Calculations on Sr2NiZn3 (Pmm2) with DFT-r2SCAN yield a worst-axis ρ_0λ of 18.6 ×10⁻¹⁶ Ω m².